Computed values

According to r2SCAN molecular dynamics, the recoil ejection of HfF from the surface of rearranged form of amorphous HfO2 with F, then modified (added HF: 1.7 per nm²) (HfF launched outward along the surface normal with 12.23 eV, all its atoms at one velocity, 4 Hf-F and 1 Hf-O surface bonds, Hf 1.84 Å below the highest atom, 1.19 nm² cell at 0 K, single run, the outgoing fragment being the kicked atoms with any ligands still hanging on, minus any that broke away) (remark: may be off, as the trajectory didn't conserve energy well; a learned potential made the glass) has a kinetic energy of the departing fragment along the surface normal at t = 16.3 fs of 10.09 eV, a kinetic energy of the departing fragment along the surface normal at t = 32.8 fs of 6.38 eV, a kinetic energy of the departing fragment along the surface normal at t = 56.8 fs of 2.85 eV, a kinetic energy of the departing fragment along the surface normal at t = 92.8 fs of 1.76 eV, a kinetic energy of the departing fragment along the surface normal at t = 127.3 fs of 2.81 eV and a kinetic energy of the departing fragment along the surface normal at t = 157.3 fs of 2.78 eV.